First-principles data

crystal & symmetry & theory & result \\
\hline
Rh-Pt-Al compound RhPt3Al4 & R3 & r²SCAN & resistivity times mean free path along worst axis 14.0 ×10⁻¹⁶ Ω m² \\
Ho-Au-Sn compound Ho2Au2Sn & P4_2/mnm & r²SCAN & resistivity times mean free path along worst axis 39.8 ×10⁻¹⁶ Ω m² \\
magnesium rhodium silicide (MgRhSi) & P4/nmm & r²SCAN & resistivity times mean free path along worst axis 14.3 ×10⁻¹⁶ Ω m² \\
SrHg2 & P6/mmm & r²SCAN & resistivity times mean free path along worst axis 17.1 ×10⁻¹⁶ Ω m² \\
ordered Ba0.5Sr1.5Ir & C2/m & r²SCAN+rVV10 & resistivity times mean free path along worst axis 68.0 ×10⁻¹⁶ Ω m²; spin polarisation of current -7 % \\
Y-Au-Ga compound Y2Au6Ga & P-3m1 & r²SCAN & resistivity times mean free path along worst axis 18.4 ×10⁻¹⁶ Ω m² \\
La-Sc-Al compound LaSc2Al & P4/mmm & r²SCAN & resistivity times mean free path along worst axis 23.2 ×10⁻¹⁶ Ω m² \\
Ba-Mg-Pt-Au compound Ba2MgPtAu & P4/nmm & r²SCAN & resistivity times mean free path along worst axis 72.2 ×10⁻¹⁶ Ω m² \\